Computed values

With HSE, we obtain for an Al–Te defect pair (Al<sub>Si</sub>–Te<sub>Si</sub>) in Si (charge 0, spin 1/2, about C3v symmetry, nucleus: Te with 3 Si at 2.62 Å and 1 Al at 2.69 Å, part of the defect, 2.62 Å from the atom with the most spin) (remark: the cell is far too small for this state; the isotropic part lacks core polarization; in a test radical the isotropic part was over 25% off the all-electron value) an A<sub>iso</sub>(¹²⁵Te) of -2421 MHz and an anisotropic ¹²⁵Te hyperfine constant b (A∥ = a + 2b) of -33.6 MHz.